Calculated properties

## Ti4Co3Pd in No. 166, neutral Co vacancy (V_Co) (14-fold site), 32-atom cell, from the pure elements
r2SCAN+rVV10 results
remark: doubtful
formation enthalpy: 1.68 eV

## Pt3Te8 in No. 148, neutral Pt vacancy (V_Pt), 33-atom cell, Te-rich
SevenNet-0 (machine-learned potential) results
remark: doubtful: it relaxed to a cell whose proportions differ from the given one's by over 8%
formation enthalpy: -0.01 eV

## ordered SrNi2Ge0.5Si0.5 in No. 164, neutral Ni vacancy (V_Ni) (next to 3 Ni and 3 Si), 32-atom cell, from the pure elements
HSE06 results
remark: doubtful: it includes the strain energy of another functional's geometry
formation enthalpy: 1.07 eV

## Mg2Ga5 in No. 139, neutral Mg-on-Ga antisite (Mg_Ga) (9-fold site), 28-atom cell, Ga-rich
PBEsol results
formation enthalpy: 0.41 eV

## ordered Sn0.3Ge0.7 in No. 44, neutral Ge vacancy (V_Ge) (site 3 of 7), 30-atom cell, Sn-rich
PBEsol results
formation enthalpy: 2.15 eV

## Ta2RhC in No. 166, neutral C vacancy (V_C), 28-atom cell, from the pure elements
r2SCAN results
formation enthalpy: 2.59 eV

## Zr6RuTe2 in P31m, neutral Ru-on-Zr antisite (14-fold site), 27-atom cell, from the pure elements
HSE06 results
remark: doubtful: it includes the strain energy of another functional's geometry
formation enthalpy: 1.64 eV

## ordered InP0.375As0.625 in No. 160, neutral In vacancy (V_In) (site 3 of 8), 48-atom cell, from the pure elements
r2SCAN results
remark: doubtful
formation enthalpy: 4.65 eV